Simulation summary

r²SCAN run on ZrAsTe (Immm) finished: color coordinate L* = 69, CIE a* = 2, b* value = -2, chroma C* = 3
r²SCAN run on BaMg₂Pt₂ (No. 139) finished: color coordinate L* = 74, CIE a* = -1, b* value = 1, chroma C* = 1
r2SCAN+rVV10 run on Ba₂LaSe₃ (No. 164) finished: color coordinate L* = 34, CIE a* = 3, b* value = -20, chroma C* = 20
r²SCAN run on Zr₄Ru₅In (No. 123) finished: color coordinate L* = 76, CIE a* = 1, b* value = -2, chroma C* = 3
r²SCAN run on HfTiCSb (No. 187) finished: color coordinate L* = 78, CIE a* = -1, b* value = 14, chroma C* = 14
r²SCAN run on Ti₃Nb₂Mo₃ (No. 71) finished: color coordinate L* = 82, CIE a* = 0.00, b* value = 4, chroma C* = 4
r²SCAN run on YHfGe (No. 139) finished: color coordinate L* = 73, CIE a* = -1, b* value = 5, chroma C* = 5
r²SCAN run on PdCu₆Zn₂ (No. 12) finished: color coordinate L* = 86, CIE a* = 5, b* value = 12, chroma C* = 13
r²SCAN run on dititanium nitride (No. 164) finished: color coordinate L* = 76, CIE a* = 1, b* value = 5, chroma C* = 5
r²SCAN run on YRh₄Ga₆ (No. 187) finished: color coordinate L* = 80, CIE a* = 2, b* value = 1, chroma C* = 2
r²SCAN run on CuAu3Al (C2/m) finished: color coordinate L* = 86, CIE a* = 2, b* value = 15, chroma C* = 15
r²SCAN run on Pd₈Ge₂S (No. 12) finished: color coordinate L* = 77, CIE a* = 1, b* value = 4, chroma C* = 4
r²SCAN run on Ca₃Au₂Sn (No. 123) finished: color coordinate L* = 81, CIE a* = 9, b* value = 11, chroma C* = 14
r²SCAN run on ScAgIn2 (P4/mmm) finished: color coordinate L* = 80, CIE a* = -2, b* value = 6, chroma C* = 7
r²SCAN run on LaAu2InAl (P4/nmm) finished: color coordinate L* = 79, CIE a* = -4, b* value = 14, chroma C* = 15
r²SCAN run on Ca₂GaAl₃ (No. 166) finished: color coordinate L* = 79, CIE a* = 7, b* value = -2, chroma C* = 7